Crystal; Space group; Theory; Calculated direct gap Eg,dir [eV]
In3AlAs2P2; No. 156; HSE06; 1.288